DFT results

OFR2 run on Au4In7Pd (space group P-43m) (remark: doubtful: the cell and its end members may not have kept one structure) finished: energy of mixing ΔE_mix (reference states: AuIn2 and AuPd2, both in space group Fm-3m) = -42.47 meV per atom